Q: What does r²SCAN give for a film, in (11-20) orientation, of HgSrO2 (roughly 12 Å in thickness, outermost Hg sites occupied by Mg)?
A: The ionization potential (IP) is 4.54 eV.

Q: What does MS2 give for the RhLiSe2 (10-10) surface [P-3m1, no. 164] (film 13.0 angstroms in thickness)?
A: The ionization potential (IP) is 5.53 eV.

Task: estimate the revTPSS result for the SnPb4SSe4 (010) surface [C2/m, no. 12] (film 4.3 angstroms in thickness).
Answer: ionization potential (IP) 4.64 eV

Q: What does HISS give for the PdBaO3 (100) surface [C2/m, no. 12] (film 4.9 angstroms in thickness)?
A: The ionization potential (IP) is 5.31 eV.

Task: estimate the r²SCAN result for the scheelite-type WBaO4 (001) surface [I41/a, no. 88] (film 9.4 angstroms in thickness).
Answer: ionization potential (IP) 7.26 eV

Q: What does PBEsol give for the Zn2OSe (110) surface [I-42d, no. 122] (film 7.2 angstroms in thickness)?
A: The ionization potential (IP) is 5.73 eV.

Q: What does HSE06 give for the Ra2TeF2 (100) surface [I4/mmm, no. 139] (film 8.9 angstroms in thickness)?
A: The ionization potential (IP) is 2.58 eV.

Q: What does BEEF-vdW give for the (11-20) surface of TlAsTe2 [R3m] (8.3 Å film)?
A: The ionization potential (IP) is 4.82 eV.

Task: estimate the HSE06 result for the Sn2SrSe3 (10-10) surface [P-3m1, no. 164] (film 11.1 angstroms in thickness).
Answer: ionization potential (IP) 5.11 eV

Q: What does r²SCAN give for a (110) film of ScCuSe2 (about 11 Å thick (on the ordered crystal's own axes))?
A: The ionization potential (IP) is 5.30 eV.

Task: estimate the r²SCAN result for the Mg3SSe2 (100) surface [Immm, no. 71] (film 5.7 angstroms in thickness).
Answer: ionization potential (IP) 4.79 eV

Task: estimate the HSE06 result for the YbCsS2 (11-20) surface [R-3m, no. 166] (film 4.0 angstroms in thickness) (remark: 4f levels left out).
Answer: ionization potential (IP) 5.64 eV